DFT results

1. FrYS2 (francium yttrium sulfide) [P6_3/mmc, no. 194]: LAK theoretical smallest direct gap 3.057 eV
2. BaAgAuF6 [C2]: vdW-DF3-opt1 theoretical smallest direct gap 0.407 eV
3. In3GaSe2S2 [R3m], at 6 GPa: HSE06+D3(BJ) theoretical smallest direct gap 1.782 eV
4. BaAg2SnO4 (barium silver tin oxide) [I222, no. 23]: HSE theoretical smallest direct gap 2.288 eV, Hill shear modulus 18.48 GPa, Young's modulus (Voigt–Reuss–Hill average) 50.76 GPa, Hill-averaged Poisson ratio 0.373, longitudinal sound speed in the polycrystalline material 3.714 km s⁻¹, polycrystalline shear wave velocity 1.670 km s⁻¹
5. ZnIn4P4S [R3m, no. 160]: optB86b-vdW theoretical smallest direct gap 0.488 eV
6. CuAgAl2C2O2Cl8 [P1, no. 1], -0.75% uniaxial strain along [010]: HSE06+D3(BJ) theoretical smallest direct gap 5.475 eV
7. Tl2ZrBr6 [C2/m]: M05-2X theoretical smallest direct gap 6.469 eV
8. K3ClBr2 [P-3m1, no. 164], at 1 GPa: DFT-LDA theoretical smallest direct gap 4.249 eV
9. Cs2H2SSe [Pm, no. 6], on the lattice of Rb2H2SSe: HSE theoretical smallest direct gap 4.094 eV
10. Mg2CdZnTe4 (magnesium cadmium zinc telluride) [P-4m2, no. 115], +2% biaxial strain in the (110) plane: LDA+U theoretical smallest direct gap 1.349 eV
11. Sr2PtH4 [I4/mmm], +2% biaxial strain in the (001) plane, other dimensions held: r2SCAN+D3(BJ) theoretical smallest direct gap 1.567 eV
12. Mg3Zn2S3Se2 [R3m, no. 160]: HSE theoretical smallest direct gap 3.131 eV